Computed values

Compound; Symmetry; Case; Functional; Remark; Result
the reaction Pt(MeCp)(CH3)3(g) + 3/8 CH3OH(g) → Pt(s) + cyclo[C(CH2)CHCHCHCH](g) + 3/2 C2H2(g) + 3/8 CO(g) + 17/4 H2(g); -; -; optB88-vdW//rev-vdW-DF2; this method missed its lab check, putting depositions too far uphill; "reaction energy (electronic) 5.22 eV; reaction free energy at 200 °C with each gas at 1 bar 0.72 eV; reaction free energy at 300 °C with each gas at 1 bar -0.01 eV; reaction free energy at 400 °C with each gas at 1 bar -0.76 eV"
F-terminated bixbyite In₂O₃(111) (3.4 F nm⁻²); -; "ligand transfer F* + Al(CH3)3 → CH3* + AlF(CH3)2, which hands CH3 to a top In atom (originally bonded to 3 O and 3 F; already with 2 CH3 in place of as many F; already 2.7 Å from its original site), cell area 1.78 nm²"; ωB97M-V//r²SCAN+rVV10; "r2SCAN+rVV10 missed its lab check on barriers; a higher saddle may lie on the way"; relative energy of the transition state, with the separated reactants as zero -1.05 eV
bare α-Al2O3(1-102); -; etch step PF3(g) → F (on 1 Al) + PF2 (on 2 Al and 1 O) (PF3 breaking its P-F bond), 1.22 nm² cell; r²SCAN+rVV10; the saddle covers only a later part of the step; ΔE_ZPE of the transition state vs. separated reactants 0.01 eV
germanium (Ge); -; bismuth–vacancy defect pair (Bi_Ge–V_Ge), lowest-energy configuration for each charge state; DD-r²SCAN; -; "relaxation volume of the defect with charge 0 -3.0 Å³; minimum dE_f/dε over defect orientations for biaxial tensile strain in the (001) plane, charge state 0 -14 meV/%; max. slope of formation energy vs. (001) biaxial tensile strain across orientational variants of the defect, charge 0 34 meV/%; strain derivative of the defect formation energy for uniaxial stress along [110] (tensile strain positive), charge state 0, minimum over defect orientations -15 meV/%; strain derivative of the defect formation energy for uniaxial stress along [110] (tensile strain positive), charge state 0, maximum over defect orientations 27 meV/%"
hydrolysis of the Si–O bond in the SiO₂ cluster model Si(OSiH₃)F₂-OSiH₃ by H2O in aqueous solution; -; 6 additional explicit water molecules, pure water, associative mechanism; PBE0-D3(BJ)/SMD//B3LYP-D4; "this method missed its lab check; the change with temperature is unreliable"; "lg(k/s⁻¹) per bond from Eyring theory in pure H2O at 80 °C 4.6; lg(k/s⁻¹) per bond from Eyring theory in pure H2O at 160 °C 4.3"
cubic yttrium oxide (Y₂O₃); Ia3̄, No. 206; cubic bixbyite, relaxed uniaxial tension in the [100] direction; r²SCAN; -; "strain energy at 1% tensile strain 0.7 meV per atom; strain energy at 2.5% tensile strain 4.4 meV per atom; strain energy at 5% tensile strain 18.1 meV per atom; strain energy at 7.5% tensile strain 41.6 meV per atom; strain energy at 10% tensile strain 75.3 meV per atom; strain energy at 12.5% tensile strain 119.4 meV per atom"
hydroxylated α-cristobalite SiO₂(101) (single silanols, 4.9 OH/nm²); -; band of the antisymmetric C-H stretch of CH3 bonded to O (2 modes per cell) at the reacting site after the step O-H* + Hf(MeCp)2Me(OMe) → O-Hf(MeCp)Me(OMe)* + MeCpH, simulation cell of 1.6 nm²; PBEsol; the product may have lower forms; mean bond length ⟨r⟩ of the stretching bonds 1.105 angstrom
hexagonal tantalum nitride (TaN); P6̄m2, No. 187; vacancy-assisted osmium migration, substitutional on the N site, paired with V_N; r²SCAN; -; "net Bader charge of the Os atom in the transition state -1.56 e; transition-state osmium magnetic moment 0 μ_B; transition-state relaxation volume 19.8 Å³; shortest Os-N interatomic distance at the saddle point 2.24 angstrom; shortest Os-Ta interatomic distance at the saddle point 2.33 angstrom"
gas-phase protolysis MoHCp(CO)3 + HCl → MoHCl(CO)3 + CpH; -; -; transition-state theory with Eckart tunneling on PBE0-D3(BJ)//ωB97X-D3(BJ); the same calculation in ωB97M-V missed its lab check on rates; "log10(k_∞/cm³ molecule⁻¹ s⁻¹) at 100 °C -32.3; log10(k_∞/cm³ molecule⁻¹ s⁻¹) at 200 °C -28.2; log10(k_∞/cm³ molecule⁻¹ s⁻¹) at 300 °C -25.5; log10(k_∞/cm³ molecule⁻¹ s⁻¹) at 400 °C -23.6"
the reaction Ni(acac)2(g) + SiH3Cl(g) → NiSi(s) + 2 Hacac(g) + HCl(g); -; Hacac: acetylacetone (enol), acac: acetylacetonate; CCSD(T) with measured sublimation enthalpies and rev-vdW-DF2's formation energy of the solid; -; enthalpy of reaction at 298 K -0.68 eV
monoclinic hafnium oxide; -; carbon–lanthanum defect pair (C_O–La_Hf), lowest-energy configuration for each charge state; DD-r²SCAN; not checked against measurements; "lowest eigenvalue of the elastic dipole tensor in charge state -1, with the Fermi level at the VBM (positive for lattice expansion) 19.4 eV; P_2 (principal elastic dipole components ordered P_1 ≤ P_2 ≤ P_3, positive = expansive), q = -1, E_F = E_VBM 22.5 eV; largest principal elastic dipole component, q = -1, Fermi level referenced to and set at the VBM (positive sign for lattice dilation) 32.2 eV"
amorphous Ga₂O₃; -; "O atom (of a hydroxyl; neighbours Ga at 1.91 Å (which has 5 O), Ga at 1.98 Å (6 O); H at 0.968 Å; 0.97 Å from the defect) at interstitial H (charge -1; as a hydroxyl; nearest metals Ga at 2.4 Å, Ga at 2.6 Å, Ga at 2.8 Å, Ga at 2.8 Å and Ga at 2.9 Å)"; r²SCAN ΔSCF; "a learned potential made the glass; metals trap two of the electrons; without the cell's charged background, about 0.2 eV higher per unit of positive charge"; O 1s XPS binding energy shift vs. the mean over O atoms in the defect-free film 1.25 eV
monoclinic ZrO2; P21/c; Cr on Zr's site, charge -2, spin 2, about C1 symmetry, nucleus: O with 3 Zr at 2.06 to 2.15 Å, 3.32 Å from the atom with the most spin; r²SCAN on HSE06 geometries; in a test radical the isotropic part was over 25% off the all-electron value; "a_iso(¹⁷O) -1.57 MHz; A_dip(¹⁷O) (A∥ = A_iso + 2A_dip) -0.58 MHz"
Sn diffusion along the Cu(111)/Si-terminated 3C-SiC(111) coincidence interface; -; 13:9 coincidence cell, rotation angle 13.9°, SiC strained by -1.4% and -1.4%; r²SCAN; "this method missed its lab check; an idealized interface"; segregation energy relative to the most stable site in bulk Cu (negative = favourable) -0.28 eV
GaN(10-10), with one NH2 on each top Ga and one H on each top N; -; band of the N-H stretch of hydrogen-bonded NH2 bonded to Ga (one mode per cell) at the reacting site after the step N-H* + SiMe3(NMe2) → N-SiMe3* + HNMe2, 1.0 nm² cell; PBEsol; "another conformer than in r2SCAN+rVV10; the product may have lower forms"; harmonic frequency 3260 cm^-1
Hf site occupied by La in a stack of amorphous HfO₂ between two TiN(001) contacts; -; mixed N/O site (1 N, 5 O), 2.5 Å from the electrode's outermost plane at interface 1, 8.6×10¹³ cm⁻²; r²SCAN; one site in one model; "defect-induced gain in Bader electrons of the electrode -0.39; nearest-neighbor distance of the La atom, to O 2.260 angstrom; q_B(La), the net Bader charge 2.06 e"
gaseous V(NCO)4; -; name: tetrakis(isocyanato)vanadium; binary-encounter-Bethe (BEB) theory on G0W0 levels//ωB97X-D3(BJ); not checked against measurements; "Maxwellian-averaged ionization rate coefficient at an electron temperature of 2 eV 2.6e-16 m³/s; Maxwellian-averaged ionization rate coefficient at an electron temperature of 3 eV 2.6e-15 m³/s; Maxwellian-averaged ionization rate coefficient at an electron temperature of 5 eV 2e-14 m³/s; Maxwellian-averaged ionization rate coefficient at an electron temperature of 10 eV 1.2e-13 m³/s"
AlF₂* → AlF* + F* on Al/Ru-terminated RuAl(110); -; -; r²SCAN+rVV10//rev-vdW-DF2; "this method puts whole depositions too far uphill; the slab's lower magnetic state isn't used"; reaction energy at infinite separation of the adsorbed species 0.44 eV
gas-phase protonolysis TS for SiH(CH₃)₃ + HBr → SiHBr(CH₃)₂ + CH₄; -; on the S = 0 spin surface; ωB97X-D3(BJ); -; "modulus of the imaginary frequency ω‡ 326 cm^-1; Si–H bond length (additional bond between the reactants) 1.84 angstrom; Mayer bond order for the additional inter-reactant Si-H bond 0.18; Σq_Hirshfeld (atoms of reactant 1) 0.36 e"
an O vacancy with added 2 H near the interface of SiO2 on the polar faces of 4H-SiC; -; 3.1 Å into the amorphous SiO2 from interface 1, the Si face, (0001), of 4H-SiC against SiO2; HSE06; "one site in one model; its depth differs with its charge"; integrated spin density in charge state 0 0.00 μ_B
H-Si(110) surface with each top Si atom singly terminated; -; etch step (*Si)(*SiH)2SiH + F2(g) → (*Si)(*SiH)2SiF + HF(g) (F2 replacing H), in-plane cell area of 1.25 nm²; rev-vdW-DF2//r²SCAN+rVV10; not checked against measurements; overall reaction energy (isolated reactants to isolated products) -6.40 eV
indium phosphide (InP); -; substitutional platinum impurity at the indium site, charge +1, spin 1, about Cs symmetry, nucleus: P with 1 Pt at 2.35 Å and 3 In at 2.59 to 2.63 Å, 2.35 Å from the atom with the most spin, mean of 2 alike; DD-PBE0 on HSE06 geometries; "the ground state is unsure; the isotropic part lacks core polarization"; "A_iso(³¹P) 72.4 MHz; ³¹P anisotropic hyperfine coupling constant b (A∥ = a + 2b) 23.7 MHz"
pre-reactive complex for the protonolysis reaction InCl₃ + CH₃SH → In(CH₃S)Cl₂ + HCl in the gas phase; -; singlet state; ωB97X-D3(BJ); -; "H–Cl separation for the bond created by the reaction 3.41 angstrom; bond order (Mayer) of the H–Cl bond formed on going from reactants to products 0.00"
aqueous cleavage of the Ge-Si bond of GeH2-Si on an edge of a ten-atom cage cut from silicon and capped with H, as on a (100) face, with Si elsewhere (a cluster model of SiGe) by F⁻; -; 3 additional explicit water molecules, 1 M etchant, direct pathway without adduct formation; ωB97M-V/SMD//B3LYP-D4; "this method missed its lab check; ωB97M-V's barriers for Ge and SiGe are far above those from measured etch rates"; "overall free-energy barrier ΔG‡ (25 °C, largest climb from the reactants or any earlier minimum) 156.7 kJ/mol; per-bond log10 TST rate (rate in s⁻¹) for 1 M etchant at T = 25 °C -14.7; log10 of the dilute-limit bimolecular TST rate constant per bond in M⁻¹ s⁻¹ at 25 °C -14.7"
magnesium oxide (MgO); -; substitutional niobium impurity at the magnesium site, charge +1, spin 1, about D4h symmetry, nucleus: Nb with 6 O at 2.11 to 2.18 Å, part of the defect and with the most spin; r²SCAN on HSE06 geometries; "transition-metal guests' couplings missed their lab check; much of the isotropic part may be the PAW potential's error; the PAW potential put a test molecule's isotropic part far off; the orbital term is left out, and may be large; in a test radical the isotropic part was over 25% off the all-electron value"; isotropic HFCC of niobium-93 -264 MHz
SiH₄ on Si-terminated tetragonal WSi₂(112) with 8.0 preadsorbed Cl atoms per nm²; -; A = 1.24 nm²; RPBE//rev-vdW-DF2; "the same calculation in rev-vdW-DF2 missed its lab check on clean surfaces; the surface itself rearranges; the layer rearranges into a lower form than its reference; may include a further rebuilding of the surface"; "E_ads (negative if bound) 0.23 eV; adsorption energy relative to that on the clean surface (positive = destabilized) 0.12 eV"
HfZrO4; Pc; W on Hf's site next to a vacancy of O, polar orthorhombic phase, Hf and Zr in alternate (001) planes, charge +3, spin 1/2, on the O site with 2 Hf and 2 Zr at a mean 2.19 Å, about C1 symmetry, nucleus: O with 1 W at 1.96 Å, 1 Hf at 2.07 Å and 1 Zr at 2.23 Å, 1.96 Å from the atom with the most spin; r²SCAN on HSE06 geometries; -; "¹⁷O NQCC -1.86 MHz; site spin magnetisation (Voronoi-cell integration) 0.038 electrons"
Si₀.₅Ge₀.₅(100) fully covered by OH–Si–Ge–H dimers, with the adsorbates on alternating sides of the row; -; etch step (*Ge)2(*GeH)Si(OH) + H2O(g) → (*Ge)(*GeH)Si(OH)2 + *GeH (H2O breaking the Si-Ge back bond), at the silicon atom that originally has one 1.66 Å Si-O bond and 2.38, 2.39 and 2.46 Å Si-Ge bonds, losing the 2.39 Å bond, 1.22 nm² per cell; rev-vdW-DF2//r²SCAN+rVV10; "not checked against measurements; one random arrangement of the alloy"; "ΔE_ads prior to reaction (< 0 when bound) -0.61 eV; ΔE_rxn from isolated reactants to product -0.38 eV; energy of reaction from isolated reactants to product at the most favorable site sampled -0.43 eV"
perovskite SrZrO₃:Mg,La (1 Mg_Zr + 2 La_Sr per 8 f.u.); -; most favorable arrangement found, cell and ions relaxed, space group P1, referred to pseudo-cubic axes a ≤ b ≤ c; PBEsol; "not checked against measurements; the cell is polar, so this may be a frozen ferroelectric's response; includes local shifts around the defects"; point-charge polarization with formal ionic charges 4.5 μC/cm²
cubic platinum dialuminide (PtAl₂); Fm3̄m, No. 225; freestanding [110]-oriented nanowire, 0.46 nm in diameter,, 4-atom Al₃Pt repeat unit; RPBE on rescaled r²SCAN geometries; not checked against measurements; "formation energy per atom relative to the bulk compound at 0 K (chemical potential of excess atoms taken from aluminum metal) 1.223 eV atom⁻¹; surface energy per nominal area at 0 K (excess atoms referenced to Al metal) 1.28 J/m2"
surface reaction H₂O_ads → OH_ads + H_ads on Mo(321) with 3.0 × 10¹⁴ cm⁻² of preadsorbed (CH₃)₃CN; -; A = 1.67 nm²; optB88-vdW//rev-vdW-DF2; "the same calculation in rev-vdW-DF2 missed its lab check on clean surfaces' barriers; the layer has a lower arrangement that the search missed; counts from the reactant's rearranged layer; the top may be too high, as its layer is in a higher form than the reactant's; the search may have missed a lower arrangement of the layer; the clean surface's cell may differ in width"; ΔE_a,app (covered − clean), with gas-phase reference states 0.09 eV
decomposition of AlI₃* to AlI₂* + I* over Al/Rh-terminated RhAl(110) in the presence of preadsorbed atomic fluorine (11.9 atoms/nm²); -; A = 1.01 nm²; harmonic transition-state theory on optB88-vdW//rev-vdW-DF2; "the same calculation in rev-vdW-DF2 missed its lab check on clean surfaces' barriers; the surface itself rearranges; the layer rearranges into a lower form than its reference; an adsorbed state may be short-lived; it may split as it lands; the layer has a lower arrangement that the search missed; the saddle has no imaginary mode on a rigid slab; counts from the reactant's rearranged layer; may include a further rebuilding of the surface; may be too fast, as any rise to the separated fragments isn't counted"; "log10(k_1/s⁻¹), forward step, T = 200 °C 11.6; log10(k_1/s⁻¹), forward step, T = 300 °C 11.7; log10(k_1/s⁻¹), forward step, T = 400 °C 11.8"